Relaxed structures from a DFT study of one NO molecule in amorphous SiO2 of low density

They can include metastable forms, forms that only their symmetry keeps from distorting, and reference structures, such as a clean host or a free molecule. Many lattices were held, and may come from another functional. Learned potentials proposed many of the starting structures, and made any amorphous part.

A cell of the film with one added NO (1 N, 73 O and 36 Si atoms, net moment 1 μB), relaxed in r2SCAN+rVV10:
110
Lattice="12.5069 0.0057 0.1266 0.0006 11.9632 -0.1631 0.1262 -0.1593 12.4645" pbc="T T T"
O 10.321 1.17 0.104
Si 12.267 10.341 0.192
O 6.275 5.506 0.253
O 3.69 3.167 0.604
Si 6.987 1.16 0.682
Si 3.845 1.566 0.714
Si 7.52 6.381 0.797
O 0.595 11.523 0.816
O 5.403 1.202 1.111
O 3.294 5.656 1.136
Si 2.514 7.068 1.129
Si 12.136 5.746 1.197
O 0.925 6.706 1.211
O 11.263 9.563 1.2
Si 9.78 1.107 1.65
O 8.573 5.422 1.564
O 2.814 0.964 1.785
O 8.162 1.327 1.784
O 10.902 6.55 1.866
O 7.062 7.53 1.859
O 12.278 4.335 1.993
Si 1.623 11.913 2.015
O 10.147 11.668 2.22
O 2.995 8.004 2.345
O 10.535 2.305 2.397
Si 10.29 10.061 2.403
O 8.803 9.411 2.452
O 2.302 10.552 2.541
Si 9.654 5.902 2.685
Si 11.293 3.566 3.031
Si 7.936 8.18 3.068
O 0.775 0.694 3.329
Si 2.438 9.157 3.329
O 10.183 4.642 3.542
O 8.973 7.038 3.609
O 0.985 8.657 3.812
O 11.03 9.586 3.751
O 1.804 5.435 4.126
O 12.209 3.045 4.234
O 6.955 8.58 4.282
Si 0.354 1.643 4.556
O 3.411 9.37 4.586
Si 12.174 9.074 4.752
N 2.097 6.223 4.932
O 1.62 2.01 5.486
O 11.761 0.869 5.554
O 11.724 7.776 5.601
O 12.516 10.316 5.753
O 9.984 11.002 5.817
Si 6.811 8.938 5.855
O 7.429 10.425 6.06
Si 3.744 9.508 6.155
Si 11.476 11.482 6.197
O 5.271 8.991 6.328
O 3.506 11.044 6.63
O 7.685 7.9 6.774
Si 8.764 10.847 6.849
Si 1.77 2.431 7.038
O 2.762 8.605 7.047
Si 11.745 7.254 7.138
O 1.877 4.023 7.212
O 12.305 5.732 7.273
O 3.057 1.6 7.57
O 10.215 7.302 7.642
O 8.586 0.287 7.768
O 11.561 11.753 7.793
O 0.477 1.992 7.922
Si 8.843 8.101 7.915
O 0.266 8.182 7.888
O 9.148 9.695 7.935
Si 3.023 0.032 8.007
Si 1.062 5.165 8.012
O 2.119 6.373 8.234
Si 1.862 7.977 8.213
O 1.528 11.672 8.414
Si 0.164 0.599 8.687
O 4.018 11.776 9.067
Si 8.406 0.452 9.352
O 8.342 7.62 9.36
O 0.521 4.598 9.451
O 7.942 1.979 9.569
O 2.3 8.63 9.645
O 7.313 11.315 9.665
O 9.715 0.143 10.209
O 12.152 0.926 10.319
O 5.49 1.622 10.392
O 6.636 4.083 10.368
O 6.162 6.699 10.478
Si 4.554 0.316 10.635
Si 6.83 2.507 10.601
Si 7.495 7.612 10.714
O 1.003 6.75 10.75
Si 0.719 5.177 10.947
Si 1.823 8.085 11.101
Si 6.822 10.677 11.072
O 5.242 10.967 11.129
Si 10.947 0.269 11.213
O 4.321 4.869 11.201
Si 5.875 5.264 11.174
O 7.122 9.115 11.156
O 11.476 10.777 11.476
O 3.485 0.787 11.748
O 1.888 4.351 11.723
O 8.31 6.932 11.947
O 0.914 9.163 11.853
O 7.335 2.231 12.113
O 11.97 5.173 12.106
O 2.966 7.669 12.178
O 7.469 11.518 12.301
Si 3.353 4.397 12.41

A cell of the film with one added NO (1 N, 73 O and 36 Si atoms, net moment 1 μB), relaxed in r2SCAN+rVV10:
110
Lattice="12.5069 0.0057 0.1266 0.0006 11.9632 -0.1631 0.1262 -0.1593 12.4645" pbc="T T T"
O 10.314 1.178 0.106
Si 12.247 10.342 0.185
O 6.245 5.515 0.264
O 3.647 3.161 0.619
Si 6.976 1.164 0.678
Si 3.827 1.561 0.709
Si 7.494 6.39 0.801
O 0.583 11.514 0.816
O 5.39 1.214 1.097
O 3.259 5.652 1.137
Si 2.49 7.071 1.128
Si 12.112 5.755 1.186
O 0.899 6.716 1.2
O 11.23 9.571 1.184
O 8.545 5.428 1.566
Si 9.768 1.115 1.65
O 2.819 0.925 1.783
O 8.148 1.333 1.783
O 10.874 6.557 1.852
O 7.044 7.544 1.861
O 12.258 4.346 1.985
Si 1.604 11.906 2.02
O 10.135 11.678 2.222
O 2.97 8 2.348
O 10.519 2.314 2.399
Si 10.275 10.071 2.401
O 8.785 9.427 2.465
O 2.254 10.544 2.579
Si 9.633 5.911 2.68
Si 11.277 3.579 3.028
Si 7.918 8.192 3.072
O 0.757 0.722 3.31
Si 2.41 9.139 3.346
O 10.165 4.653 3.538
O 8.958 7.049 3.606
O 11.034 9.6 3.738
O 5.604 11.513 3.747
O 0.971 8.618 3.845
O 12.198 3.066 4.232
O 6.938 8.582 4.287
N 5.522 0.607 4.394
Si 0.339 1.659 4.547
O 3.398 9.345 4.592
Si 12.159 9.08 4.758
O 11.745 0.881 5.542
O 1.606 2.015 5.477
O 11.664 7.813 5.625
O 12.518 10.334 5.74
O 9.982 11.001 5.819
Si 6.8 8.947 5.858
O 7.429 10.431 6.059
Si 3.733 9.513 6.157
Si 11.473 11.493 6.19
O 5.262 9.009 6.338
O 3.485 11.052 6.619
O 7.675 7.907 6.774
Si 8.764 10.847 6.853
Si 1.761 2.443 7.027
O 2.75 8.609 7.049
O 1.863 4.034 7.202
Si 11.721 7.27 7.151
O 12.304 5.753 7.254
O 3.049 1.611 7.557
O 10.198 7.294 7.678
O 8.582 0.289 7.768
O 11.559 11.764 7.786
O 0.47 2.003 7.915
Si 8.826 8.103 7.924
O 0.251 8.194 7.896
O 9.142 9.695 7.939
Si 3.015 0.045 7.998
Si 1.048 5.173 8.003
O 2.106 6.382 8.224
Si 1.848 7.986 8.217
O 1.524 11.688 8.416
Si 0.157 0.613 8.684
O 4.018 11.791 9.052
Si 8.394 0.463 9.35
O 0.5 4.607 9.44
O 8.304 7.627 9.363
O 7.924 1.99 9.556
O 2.29 8.636 9.649
O 7.304 11.324 9.668
O 9.702 0.161 10.21
O 12.141 0.942 10.313
O 5.475 1.639 10.392
O 6.627 4.095 10.378
O 6.126 6.704 10.488
Si 4.541 0.331 10.626
Si 6.82 2.517 10.599
O 0.997 6.749 10.743
Si 7.46 7.617 10.717
Si 0.7 5.179 10.938
Si 1.809 8.086 11.101
Si 6.805 10.685 11.072
O 5.227 10.984 11.125
Si 10.938 0.283 11.21
O 4.301 4.854 11.209
Si 5.85 5.266 11.184
O 7.091 9.121 11.157
O 11.47 10.789 11.465
O 3.466 0.797 11.736
O 1.863 4.345 11.715
O 8.28 6.937 11.948
O 0.89 9.156 11.852
O 7.335 2.229 12.105
O 11.949 5.181 12.095
O 2.952 7.673 12.181
O 7.456 11.518 12.305
Si 3.323 4.389 12.413

A cell of the film with one added NO (1 N, 73 O and 36 Si atoms, net moment 1 μB), relaxed in r2SCAN+rVV10:
110
Lattice="12.5069 0.0057 0.1266 0.0006 11.9632 -0.1631 0.1262 -0.1593 12.4645" pbc="T T T"
O 10.311 1.181 0.102
Si 12.254 10.339 0.188
O 6.253 5.509 0.256
O 3.665 3.164 0.604
Si 6.976 1.163 0.682
Si 3.832 1.564 0.71
Si 7.501 6.382 0.798
O 0.591 11.51 0.821
O 5.391 1.208 1.105
O 3.265 5.652 1.133
Si 2.494 7.069 1.125
Si 12.116 5.752 1.18
O 0.904 6.713 1.196
O 11.241 9.565 1.189
Si 9.769 1.114 1.647
O 8.551 5.42 1.565
O 2.813 0.946 1.785
O 8.151 1.337 1.784
O 10.879 6.552 1.848
O 7.047 7.533 1.859
O 12.263 4.34 1.975
Si 1.614 11.907 2.021
O 10.133 11.672 2.212
O 2.973 7.997 2.347
O 10.528 2.306 2.4
Si 10.275 10.066 2.397
O 8.788 9.416 2.453
O 2.291 10.552 2.566
Si 9.639 5.905 2.678
Si 11.287 3.574 3.023
Si 7.922 8.184 3.067
O 0.765 0.704 3.321
Si 2.418 9.146 3.337
O 10.175 4.648 3.535
O 8.963 7.042 3.602
O 11.023 9.599 3.743
O 0.969 8.645 3.824
N 5.527 11.62 3.982
O 12.217 3.063 4.221
O 6.944 8.575 4.285
O 5.082 0.708 4.379
Si 0.348 1.655 4.548
O 3.4 9.342 4.59
Si 12.16 9.088 4.753
O 11.746 0.89 5.544
O 1.614 2.01 5.481
O 11.684 7.811 5.617
O 12.513 10.339 5.739
O 9.979 11.014 5.815
Si 6.803 8.942 5.854
O 7.429 10.428 6.055
Si 3.74 9.512 6.153
Si 11.471 11.501 6.189
O 5.266 9 6.336
O 3.491 11.05 6.621
O 7.68 7.906 6.774
Si 8.762 10.849 6.848
Si 1.768 2.439 7.03
O 2.753 8.608 7.044
Si 11.731 7.269 7.144
O 1.871 4.031 7.201
O 12.312 5.751 7.249
O 3.053 1.607 7.565
O 10.205 7.296 7.666
O 8.57 0.288 7.767
O 11.556 11.768 7.785
O 0.475 2.003 7.917
Si 8.834 8.104 7.92
O 0.257 8.192 7.894
O 9.149 9.697 7.931
Si 3.015 0.039 8.001
Si 1.056 5.172 7.999
O 2.113 6.381 8.22
Si 1.854 7.985 8.213
O 1.522 11.683 8.413
Si 0.158 0.612 8.683
O 4.014 11.779 9.058
Si 8.395 0.456 9.352
O 0.506 4.607 9.435
O 8.321 7.631 9.363
O 7.928 1.982 9.564
O 2.296 8.635 9.645
O 7.307 11.316 9.671
O 9.707 0.151 10.206
O 12.143 0.939 10.314
O 5.476 1.628 10.391
O 6.624 4.087 10.371
O 6.142 6.701 10.479
Si 4.542 0.32 10.629
Si 6.819 2.51 10.6
O 1.004 6.749 10.74
Si 7.474 7.615 10.717
Si 0.706 5.179 10.934
Si 1.815 8.087 11.098
Si 6.81 10.68 11.078
O 5.231 10.974 11.128
Si 10.939 0.281 11.21
O 4.304 4.866 11.201
Si 5.857 5.265 11.175
O 7.103 9.116 11.164
O 11.472 10.79 11.473
O 3.47 0.788 11.742
O 1.869 4.344 11.711
O 0.894 9.157 11.846
O 8.291 6.93 11.947
O 7.328 2.229 12.109
O 11.954 5.181 12.088
O 2.956 7.675 12.18
O 7.457 11.518 12.308
Si 3.332 4.393 12.405

A cell of the film with one added NO (1 N, 73 O and 36 Si atoms, net moment 1 μB), relaxed in r2SCAN+rVV10:
110
Lattice="12.5069 0.0057 0.1266 0.0006 11.9632 -0.1631 0.1262 -0.1593 12.4645" pbc="T T T"
O 10.315 1.182 0.099
Si 12.24 10.341 0.172
O 6.251 5.504 0.258
O 3.641 3.159 0.614
Si 6.976 1.174 0.664
Si 3.826 1.559 0.702
Si 7.495 6.383 0.799
O 0.576 11.512 0.804
O 5.391 1.218 1.087
O 3.256 5.653 1.125
Si 2.488 7.072 1.12
Si 12.11 5.755 1.181
O 0.897 6.717 1.193
O 11.223 9.568 1.17
Si 9.767 1.116 1.642
O 8.547 5.422 1.565
O 2.815 0.916 1.769
O 8.149 1.347 1.768
O 10.874 6.554 1.852
O 7.044 7.535 1.861
O 12.259 4.344 1.978
Si 1.599 11.901 2.009
O 10.124 11.674 2.209
O 2.971 7.997 2.342
O 10.524 2.308 2.397
Si 10.274 10.067 2.392
O 8.788 9.416 2.467
O 2.239 10.534 2.566
Si 9.633 5.905 2.68
Si 11.28 3.574 3.023
Si 7.918 8.182 3.073
O 0.757 0.718 3.301
Si 2.412 9.136 3.341
O 10.168 4.647 3.535
O 8.956 7.038 3.608
O 11.048 9.603 3.724
O 0.98 8.607 3.855
O 12.204 3.063 4.226
O 6.933 8.574 4.286
Si 0.34 1.653 4.54
O 3.41 9.353 4.579
Si 12.162 9.078 4.753
O 11.743 0.875 5.534
O 1.607 2.007 5.472
O 11.654 7.812 5.617
O 12.52 10.33 5.737
O 9.984 10.988 5.814
Si 6.796 8.935 5.858
Si 3.73 9.508 6.149
O 7.43 10.417 6.055
Si 11.473 11.489 6.184
O 5.259 9.012 6.34
N 5.043 5.619 6.627
O 3.472 11.043 6.619
O 7.666 7.892 6.778
Si 8.763 10.837 6.845
Si 1.76 2.437 7.021
O 2.744 8.593 7.03
Si 11.714 7.264 7.141
O 1.862 4.03 7.197
O 12.299 5.747 7.242
O 3.046 1.606 7.556
O 10.192 7.284 7.672
O 8.584 0.282 7.757
O 5.08 5.818 7.773
O 11.556 11.762 7.78
O 0.467 2.001 7.907
Si 8.821 8.094 7.924
O 0.245 8.188 7.886
O 9.139 9.686 7.935
Si 3.009 0.039 7.997
Si 1.04 5.167 7.995
O 2.099 6.375 8.214
Si 1.842 7.981 8.205
O 1.519 11.686 8.418
Si 0.153 0.612 8.679
O 4.017 11.784 9.046
Si 8.392 0.465 9.337
O 0.491 4.605 9.432
O 8.304 7.619 9.364
O 7.916 1.992 9.535
O 2.287 8.632 9.635
O 7.304 11.326 9.657
O 9.698 0.173 10.203
O 12.137 0.946 10.307
O 5.47 1.643 10.375
O 6.624 4.101 10.359
O 6.125 6.713 10.501
Si 4.542 0.331 10.617
Si 6.815 2.522 10.579
O 0.998 6.746 10.733
Si 7.463 7.62 10.722
Si 0.697 5.177 10.931
Si 1.806 8.086 11.09
Si 6.81 10.69 11.065
O 5.232 10.987 11.119
Si 10.934 0.287 11.203
O 4.302 4.852 11.203
Si 5.85 5.267 11.178
O 7.103 9.127 11.156
O 11.462 10.791 11.453
O 3.467 0.798 11.726
O 1.861 4.342 11.704
O 0.881 9.156 11.832
O 8.284 6.938 11.951
O 7.33 2.235 12.086
O 11.948 5.182 12.089
O 2.946 7.679 12.174
O 7.461 11.527 12.294
Si 3.321 4.387 12.405

A cell of the film with one added NO (1 N, 73 O and 36 Si atoms, net moment 1 μB), relaxed in r2SCAN+rVV10:
110
Lattice="12.5069 0.0057 0.1266 0.0006 11.9632 -0.1631 0.1262 -0.1593 12.4645" pbc="T T T"
O 10.316 1.18 0.098
Si 12.244 10.339 0.173
O 6.253 5.503 0.256
O 3.645 3.159 0.614
Si 6.978 1.174 0.667
Si 3.828 1.559 0.703
Si 7.497 6.38 0.798
O 0.578 11.513 0.804
O 5.393 1.216 1.091
O 3.257 5.652 1.128
Si 2.489 7.07 1.12
Si 12.112 5.753 1.182
O 0.898 6.716 1.193
O 11.229 9.565 1.173
Si 9.769 1.113 1.642
O 8.548 5.418 1.565
O 2.816 0.918 1.77
O 8.152 1.345 1.77
O 10.875 6.551 1.852
O 7.045 7.531 1.861
O 12.261 4.342 1.979
Si 1.6 11.902 2.009
O 10.126 11.67 2.207
O 2.971 7.997 2.341
O 10.529 2.304 2.396
Si 10.276 10.064 2.391
O 8.791 9.412 2.464
O 2.241 10.535 2.566
Si 9.634 5.902 2.679
Si 11.283 3.572 3.023
Si 7.92 8.179 3.071
O 0.758 0.718 3.302
Si 2.412 9.137 3.34
O 10.169 4.644 3.534
O 8.958 7.035 3.608
O 11.047 9.601 3.726
O 0.981 8.608 3.854
O 12.205 3.063 4.227
O 6.937 8.573 4.285
Si 0.341 1.652 4.541
O 3.409 9.353 4.578
Si 12.162 9.076 4.753
O 11.745 0.875 5.534
O 1.608 2.006 5.473
O 11.657 7.81 5.617
O 12.519 10.328 5.739
O 9.983 10.99 5.814
Si 6.798 8.934 5.857
Si 3.732 9.506 6.148
O 7.429 10.416 6.056
Si 11.472 11.488 6.185
O 5.26 9.003 6.335
O 4.999 5.725 6.601
O 3.479 11.04 6.621
O 7.668 7.892 6.778
Si 8.763 10.838 6.846
Si 1.762 2.435 7.023
O 2.744 8.591 7.028
Si 11.716 7.262 7.141
O 1.864 4.027 7.198
O 12.299 5.744 7.242
O 3.048 1.603 7.555
N 4.912 5.909 7.749
O 10.194 7.282 7.672
O 8.583 0.282 7.758
O 11.557 11.761 7.78
O 0.47 1.998 7.909
Si 8.824 8.094 7.923
O 0.247 8.184 7.886
O 9.141 9.686 7.933
Si 3.012 0.036 7.997
Si 1.04 5.163 7.995
O 2.099 6.373 8.212
Si 1.845 7.979 8.204
O 1.521 11.682 8.415
Si 0.156 0.609 8.679
O 4.017 11.782 9.049
Si 8.394 0.463 9.34
O 0.493 4.603 9.434
O 8.307 7.62 9.364
O 7.922 1.99 9.541
O 2.29 8.629 9.634
O 7.305 11.323 9.659
O 9.701 0.166 10.202
O 12.141 0.94 10.308
O 5.475 1.638 10.377
O 6.625 4.099 10.359
O 6.13 6.713 10.5
Si 4.545 0.328 10.619
Si 6.818 2.52 10.582
O 0.998 6.746 10.733
Si 7.468 7.619 10.723
Si 0.698 5.176 10.932
Si 1.809 8.084 11.089
Si 6.813 10.688 11.067
O 5.234 10.983 11.121
Si 10.936 0.283 11.203
O 4.303 4.853 11.204
Si 5.851 5.266 11.175
O 7.109 9.126 11.16
O 11.463 10.787 11.456
O 3.471 0.796 11.729
O 1.863 4.342 11.706
O 0.887 9.157 11.833
O 8.288 6.935 11.951
O 7.331 2.237 12.091
O 11.949 5.18 12.09
O 2.948 7.675 12.173
O 7.462 11.528 12.295
Si 3.323 4.387 12.406

A cell of the film with one added NO (1 N, 73 O and 36 Si atoms, net moment 1 μB), relaxed in r2SCAN+rVV10:
110
Lattice="12.5069 0.0057 0.1266 0.0006 11.9632 -0.1631 0.1262 -0.1593 12.4645" pbc="T T T"
Si 3.276 4.596 0.032
O 0.649 2.273 0.237
O 6.352 5.513 0.234
Si 12.237 10.334 0.192
Si 6.972 1.167 0.645
Si 3.821 1.61 0.71
Si 7.55 6.469 0.74
O 3.572 3.205 0.79
O 0.522 11.529 0.826
O 5.392 1.268 1.064
Si 2.571 7.128 1.116
O 11.147 9.614 1.149
O 3.416 5.752 1.167
Si 12.184 5.805 1.316
O 0.999 6.722 1.279
O 8.666 5.563 1.466
Si 9.755 1.08 1.632
O 2.874 0.788 1.705
O 8.135 1.282 1.768
O 7.05 7.589 1.812
O 10.977 6.64 2.002
O 12.282 4.395 2.124
Si 1.558 -0.013 2.168
O 10.504 2.365 2.239
O 3.008 8.156 2.271
O 10.156 11.71 2.315
Si 10.259 10.088 2.424
O 8.754 9.481 2.502
Si 9.652 5.986 2.685
O 2.05 10.6 2.724
Si 11.19 3.589 3.027
Si 7.879 8.227 3.057
O 0.779 0.958 3.184
Si 2.363 9.161 3.361
O 10.061 4.658 3.5
O 8.917 7.088 3.605
O 11.055 9.521 3.704
O 0.983 8.487 3.859
O 6.852 8.588 4.244
O 11.957 3.036 4.313
Si 0.299 1.71 4.514
O 3.365 9.356 4.598
Si 12.147 8.955 4.737
O 1.54 2.166 5.433
O 11.848 0.744 5.472
O 11.629 7.689 5.596
O 12.48 10.192 5.746
O 9.955 11.001 5.729
Si 6.748 8.949 5.819
O 7.394 10.429 5.996
Si 11.47 11.4 6.13
Si 3.691 9.511 6.165
O 5.223 9.011 6.339
O 3.451 11.047 6.63
O 7.637 7.902 6.71
Si 8.74 10.844 6.769
Si 1.69 2.475 7.01
O 2.706 8.605 7.056
Si 11.669 7.223 7.153
O 1.828 4.045 7.291
O 12.246 5.714 7.342
O 2.973 1.614 7.49
O 8.556 0.266 7.721
O 10.139 7.267 7.659
O 11.52 11.704 7.72
O 9.134 9.688 7.844
O 0.39 1.984 7.862
Si 8.779 8.107 7.865
O 0.19 8.188 7.864
Si 2.963 0.066 7.977
Si 1.008 5.176 8.091
Si 1.781 8.004 8.22
O 2.051 6.403 8.277
O 1.477 11.691 8.396
Si 0.089 0.584 8.62
O 3.973 -0.073 9.195
Si 8.372 0.385 9.31
O 8.215 7.695 9.303
O 0.495 4.615 9.542
O 8.032 1.939 9.573
O 2.198 8.685 9.648
O 7.204 11.315 9.598
O 9.641 -0.067 10.172
O 12.018 0.892 10.232
O 5.547 1.684 10.312
O 6.755 4.103 10.333
O 6.101 6.67 10.463
Si 4.53 0.45 10.584
Si 6.909 2.52 10.566
Si 7.383 7.659 10.661
O 0.89 6.816 10.762
Si 0.702 5.235 11.023
Si 6.707 10.713 11.023
Si 1.782 8.104 11.108
O 6.923 9.137 11.099
O 5.145 11.082 11.117
Si 10.88 0.148 11.152
Si 5.931 5.221 11.17
O 4.42 4.7 11.267
O 11.553 10.704 11.371
O 3.481 1.011 11.671
O 1.958 4.542 11.78
O 8.27 7.05 11.88
N 12.562 2.6 12.048
O 0.95 9.147 11.987
O 7.368 2.242 12.092
O 2.975 7.632 12.107
O 11.991 5.221 12.232
O 7.409 11.525 12.241
O 10.359 0.824 12.534

A cell of the film with one added NO (1 N, 73 O and 36 Si atoms, net moment 1 μB), relaxed in r2SCAN+rVV10:
110
Lattice="12.5069 0.0057 0.1266 0.0006 11.9632 -0.1631 0.1262 -0.1593 12.4645" pbc="T T T"
Si 3.248 4.531 -0.018
O 10.352 1.162 0.135
Si 12.287 10.327 0.208
O 6.309 5.474 0.279
O 3.704 3.141 0.644
Si 7.014 1.136 0.706
Si 3.868 1.539 0.754
Si 7.551 6.354 0.821
O 0.623 11.502 0.836
O 5.431 1.186 1.139
O 3.313 5.638 1.168
Si 12.165 5.737 1.226
O 0.952 6.697 1.24
Si 2.542 7.055 1.163
O 11.282 9.547 1.213
O 8.608 5.397 1.587
Si 9.809 1.09 1.679
O 2.849 0.924 1.831
O 8.19 1.315 1.805
O 10.928 6.536 1.896
O 7.093 7.504 1.882
O 12.304 4.32 2.012
Si 1.642 11.886 2.046
O 10.169 11.647 2.244
O 10.568 2.282 2.435
O 3.021 7.978 2.387
Si 10.319 10.04 2.427
O 8.833 9.387 2.489
O 2.294 10.518 2.584
Si 9.684 5.882 2.713
Si 11.327 3.55 3.057
Si 7.961 8.155 3.096
O 0.792 0.681 3.349
Si 2.456 9.127 3.374
O 10.215 4.622 3.568
O 8.997 7.011 3.638
O 11.076 9.566 3.766
O 1.021 8.607 3.885
O 12.258 3.043 4.256
O 6.973 8.545 4.307
Si 0.385 1.632 4.579
O 3.447 9.35 4.615
Si 12.2 9.056 4.792
O 1.652 1.981 5.513
O 11.781 0.869 5.573
O 11.715 7.782 5.656
O 12.54 10.314 5.775
O 10.005 10.999 5.818
Si 6.835 8.904 5.881
O 7.458 10.39 6.076
Si 3.772 9.485 6.186
Si 11.495 11.479 6.211
O 5.297 8.964 6.363
O 3.532 11.018 6.669
O 7.713 7.869 6.799
Si 8.796 10.817 6.858
Si 1.799 2.41 7.064
O 2.777 8.576 7.062
O 1.908 4.001 7.238
Si 11.762 7.234 7.182
O 12.347 5.717 7.288
O 3.08 1.574 7.606
O 10.234 7.251 7.697
O 8.604 0.246 7.791
O 11.568 11.749 7.808
O 0.5 1.978 7.943
Si 8.871 8.075 7.941
O 0.287 8.159 7.932
O 9.203 9.663 7.93
Si 3.036 0.006 8.041
Si 1.094 5.142 8.037
Si 1.887 7.957 8.243
O 2.15 6.354 8.252
O 1.535 11.649 8.429
Si 0.176 0.586 8.705
O 4.015 11.741 9.113
Si 8.413 0.416 9.373
O 8.349 7.638 9.39
O 0.556 4.579 9.479
O 7.909 1.934 9.554
O 2.338 8.611 9.671
O 7.342 11.263 9.7
N 9.828 4.827 10.073
O 9.724 0.154 10.241
O 12.169 0.916 10.336
O 5.483 1.597 10.43
O 6.643 4.048 10.388
O 6.188 6.666 10.505
Si 6.833 2.471 10.617
O 9.88 3.78 10.581
Si 4.558 0.286 10.676
Si 7.512 7.59 10.746
O 1.053 6.728 10.775
Si 0.753 5.159 10.974
Si 1.856 8.072 11.128
Si 6.839 10.645 11.113
Si 10.964 0.266 11.237
O 4.343 4.845 11.24
Si 5.899 5.232 11.202
O 7.123 9.081 11.215
O 5.261 10.944 11.166
O 11.494 10.771 11.496
O 3.494 0.754 11.795
O 1.91 4.323 11.758
O 0.929 9.147 11.862
O 8.34 6.906 11.971
O 7.364 2.191 12.119
O 12.002 5.173 12.132
O 2.993 7.667 12.218
O 7.491 11.487 12.338

A cell of the film with one added NO (1 N, 73 O and 36 Si atoms, net moment 1 μB), relaxed in r2SCAN+rVV10:
110
Lattice="12.318 -0.1508 -0.2036 -0.1481 12.188 0.2682 -0.2065 0.2695 12.4608" pbc="T T T"
O 3.643 2.75 0.292
O 5.891 11.713 0.325
Si 11.795 1.936 0.434
O 5.246 9.159 0.448
O 9.297 11.205 0.508
Si 12.054 7.139 0.589
O 1.082 2.357 0.732
O 6.155 2.027 0.818
O 10.894 3.192 0.84
O 3.441 11.04 0.835
Si 5.076 3.24 0.862
Si 10.453 4.717 1.018
O 11.818 5.599 1.032
Si 4.28 7.997 1.045
Si 10.825 11.357 1.057
O 11.312 0.669 1.343
O 5.169 6.966 1.878
O 0.005 8.125 2.121
O 3.232 8.74 2.053
Si 2.858 10.324 2.161
O 11.063 10.268 2.223
O 1.261 10.474 2.172
O 4.944 3.707 2.387
O 9.612 4.844 2.382
Si 0.077 9.569 2.796
O 7.559 6.516 2.851
Si 6.017 6.877 3.24
N 6.454 0.21 3.439
Si 8.422 5.231 3.374
O 7.403 12.115 3.44
O 7.374 3.989 3.539
O 3.427 10.987 3.517
Si 5.753 4.072 3.734
O 5.433 5.625 4.112
O 5.923 8.248 4.101
O 0.356 9.256 4.348
O 3.514 1.016 4.673
O 9.088 5.65 4.79
O 5.269 3.061 4.871
Si 3.094 11.616 4.972
O 1.549 11.305 5.421
Si 4.288 2.054 5.644
O 9.959 8.081 5.59
Si 6.343 8.5 5.658
Si 0.968 9.809 5.736
Si 8.969 6.807 5.893
O 7.067 9.937 5.859
O 7.424 7.334 6.008
O 4.034 10.858 6.066
O 2.255 8.965 6.309
O 9.587 10.559 6.445
O 3.193 2.943 6.452
O 7.678 0.146 6.615
O 5.188 1.146 6.623
O 4.974 8.466 6.554
O 12.039 9.595 6.56
Si 10.472 9.206 6.671
Si 3.724 9.47 6.861
Si 8.038 10.782 6.854
O 9.438 6.196 7.331
Si 6.426 0.676 7.515
Si 2.905 3.044 8.037
O 10.18 8.557 8.139
O 7.919 10.229 8.378
O 1.891 1.864 8.462
O 6.813 1.937 8.473
O 2.262 4.46 8.527
O 3.635 9.708 8.456
Si 9.388 7.207 8.601
O 4.328 2.827 8.762
O 5.824 11.629 8.765
O 7.798 7.412 8.871
Si 5.755 2.655 9.475
Si 6.783 10.528 9.493
O 2.192 11.618 9.537
Si 1.613 0.81 9.644
O 0.031 0.453 9.668
Si 3.072 10.313 9.843
O 6.134 9.107 9.917
O 6.318 4.089 9.982
Si 2.382 5.034 10.047
O 10.016 6.687 9.995
O 1.877 6.559 10.204
Si 6.962 7.753 10.209
O 3.93 5.02 10.419
O 9.645 12.269 10.482
O 5.914 6.627 10.624
O 2.198 9.163 10.574
Si 11.317 0.362 10.678
O 5.46 1.721 10.765
Si 5.444 5.13 10.884
O 4.225 10.831 10.862
O 7.415 11.068 10.869
O 2.068 1.445 11.081
O 1.625 4.048 11.092
O 11.317 1.852 11.332
Si 2.042 7.736 11.308
O 8.067 7.825 11.404
Si 9.456 6.997 11.499
Si 8.468 12.047 11.58
O 7.859 1.241 11.715
Si 2.01 2.774 12.035
Si 6.284 1.277 12.084
O 0.736 7.737 12.226
O 11.534 11.488 12.151
O 9.318 5.568 12.268
O 3.315 7.49 12.3
O 10.495 7.925 12.317
O 5.491 4.726 12.446
Si 4.558 10.903 12.437
